Calculated properties

Task: estimate the PBEsol result for CsRbCa2P2 (P4mm).
Answer: energy of formation -0.81 eV per atom

Q: What does BEEF-vdW give for Ti2WFe3 (P4/mmm)?
A: The calculated band gap is 0.00 eV.

Task: estimate the PBEsol+DMFT result for AuMg₄Rh (Cmmm, #65).
Answer: largest lasting moment of a d shell in the paramagnet 0.067 μB, largest instantaneous moment of a d shell 0.929 μB and mass enhancement of the quasiparticles 1.048

Q: What does PET-OMat-S (machine-learned potential) give for CdLi₂SiTe₄ (I4̄2m, #121)?
A: The elastic constant C44 is 13.43 GPa, the Poisson's ratio (Hill average) is 0.289, the longitudinal speed of sound in a polycrystal is 3.139 km/s, the transverse speed of sound in a polycrystal is 1.710 km/s and the elastic Debye temperature is 180.5 K.

Task: estimate the r2SCAN result for Co₄Ge₃Ti (I4/mmm, #139).
Answer: density 8.538 g/cm³, mean distance to the nearest neighbour 2.476 Å, lattice constant a 4.114 Å, lattice constant c 11.53 Å and mean distance from the Co site to its 8 nearest neighbours 2.512 Å

Task: estimate the LDA result for Mg₂PbSe₂Te (P3m1, #156).
Answer: volume 23.8 Å³ per atom

When CdCu2S4Si (orthorhombic, Pmn21) at ambient pressure is measured, the band gap is 2.45 eV.
Task: estimate the vdW-DF-C09 result for CdCu₂S₄Si (Pmn2₁, #31) (at p = 2.5 GPa).
Answer: calculated smallest direct gap 1.352 eV

Q: What does RPA@PBEsol give for Co₄CuW (F4̄3m, #216) (remark: doubtful: it includes the strain energy of another functional's geometry)?
A: The energy of formation is 0.23 eV per atom.

Q: What does r2SCANh give for F₈LuSrY (C2/c, #15) (remark: doubtful: it includes the strain energy of another functional's geometry)?
A: The energy relative to the C2 order is -0.262 meV/atom.

Q: What does r2SCAN give for CdPd (Pm3̄m, #221) (remark: doubtful)?
A: The mean Fermi velocity is 8.364 10⁵ m/s.

Task: estimate the rev-vdW-DF2 result for O₃PdTe (P2₁/m, #11).
Answer: lowest optical phonon at the zone centre (negative if imaginary) 87.21 cm⁻¹, onset of strong absorption (10 per μm) 1.688 eV, reflectance at 589 nm 28.47 %, refractive index at 589 nm 2.986, extinction coefficient at 589 nm 0.900 and refractive index at 193 nm 1.660

Q: What does LDA+SOC give for Co₂Ni₉Pt (P4/mmm, #123) (at p = 4 GPa)?
A: The density of states within about 0.4 eV of the Fermi level is 1.476 states/eV per atom, the largest spin moment on one atom is 1.683 μB and the largest orbital moment on one atom, in size is 0.090 μB.